## HfNi₄Pd (space group F-43m)
r2SCAN results
remark: metallic, and in good metals electrons carry most of the heat
bulk over shear modulus: 2.08
longitudinal sound speed: 5.48 km/s
transverse sound speed: 2.97 km/s
mean sound speed: 3.31 km/s
Debye temperature: 424 K
minimum lattice thermal conductivity: 1.2 W/(m K)

## C₄H₄BaO₆ (space group P2₁2₁2₁)
r2SCAN+rVV10 results
bulk over shear modulus: 2.11
longitudinal sound speed: 4.80 km/s
transverse sound speed: 2.59 km/s
mean sound speed: 2.89 km/s
Debye temperature: 398 K
minimum lattice thermal conductivity: 1.2 W/(m K)

## FeNi₄ (space group Immm)
r2SCAN results
remark: metallic, and in good metals electrons carry most of the heat
bulk over shear modulus: 2.15
longitudinal sound speed: 6.19 km/s
transverse sound speed: 3.32 km/s
mean sound speed: 3.70 km/s
Debye temperature: 499 K
minimum lattice thermal conductivity: 1.5 W/(m K)

## Ni2CuAl3 (space group P4/mmm)
r2SCAN results
remark: metallic, and in good metals electrons carry most of the heat
bulk over shear modulus: 2.11
longitudinal sound speed: 6.66 km/s
transverse sound speed: 3.59 km/s
mean sound speed: 4.01 km/s
Debye temperature: 520 K
minimum lattice thermal conductivity: 1.5 W/(m K)